Compound  Symmetry  Case  Functional  Result
tetragonal AlAu  I4/mcm  (1 0 0) slab, 13.1 Å film  PBEsol  D(E) averaged from about 0.2 eV below to about 0.2 eV above E_F 0.277 states/eV per atom
tetragonal Ba₃Mg₂  P4/mmm  -  HSE06  D(E) averaged from about 0.2 eV below to about 0.2 eV above E_F 0.831 states/eV per atom
orthorhombic Cu₅Sn  Cmmm  -  HSE03  D(E) averaged from about 0.2 eV below to about 0.2 eV above E_F 0.238 states/eV per atom
AgNiZn₄  -  (100)-oriented film, about 13 Å thick ({001} on the underlying tetragonal axes), with Cu for the outermost Zn  PBEsol  D(E) averaged from about 0.2 eV below to about 0.2 eV above E_F 0.373 states/eV per atom
hexagonal AuCaSb  P6₃mc  (112̄0) slab, 9.3 Å film  rVV10  D(E) averaged from about 0.2 eV below to about 0.2 eV above E_F 0.069 states/eV per atom
IrAlO4  Cmmm  (100) surface, 9.3 Å film  LDA  D(E) averaged from about 0.2 eV below to about 0.2 eV above E_F 0.483 states/eV per atom
titanium trialuminide (TiAl₃)  -  (111)-oriented film, about 9 Å thick  HSE06  D(E) averaged from about 0.2 eV below to about 0.2 eV above E_F 0.258 states/eV per atom
tetragonal CoNiPdPt  I4̄m2  (1 0 0) slab, 3.8 Å film  SOGGA  D(E) averaged from about 0.2 eV below to about 0.2 eV above E_F 1.572 states/eV per atom; spin polarisation near the Fermi level -72.26 %; maximum site-projected spin moment 2.023 μB